First-principles data

crystal  symmetry  case  theory  remark  result  experiment
Hf<sub>2</sub>Rh  Fd-3m  Zr<sub>Hf</sub> center (6-fold site), 1 out of 16  MS-B86bl  -  N(E) within ~0.4 eV of E<sub>F</sub> 0.861 states/eV per atom  -
Pt<sub>7</sub>Ag<sub>6</sub>(10-11)  R-3m  9.0 Å thick layer  r²SCAN  -  theoretical bandgap 0.00 eV  -
La<sub>4</sub>Al<sub>3</sub>InO<sub>4</sub>  I4mm  -  r²SCAN  -  N(E) within ~0.4 eV of E<sub>F</sub> 0.408 states/eV per atom; mixing enthalpy with respect to P4/nmm LaInO and P4/nmm LaAlO 1.717 meV per atom  -
LaIr<sub>2</sub>In<sub>2</sub>  I4/mmm  -  HSE06  doubtful: it includes the strain energy of another functional's geometry  formation enthalpy -0.54 eV per atom  -
WPd5Cu4  P4/mmm  (110) surface, 5.9 Å film  EAM (force field)  -  surface energy 1.69 J/m^2  -
rocksalt SrSe  -  -  PBEsol  -  static relative permittivity 11.5  static permittivity 8.5
HfNi<sub>2</sub>Cu  I4/mmm  -  mBEEF  -  N(E) within ~0.2 eV of E<sub>F</sub> 0.373 states/eV per atom; Fermi velocity averaged over the Fermi surface 4.935 10⁵ m/s  -
BaZnCl<sub>4</sub>(001)  Pbcn  10.2 Å thick layer  r²SCAN  -  valence band maximum below the vacuum level 8.06 eV  -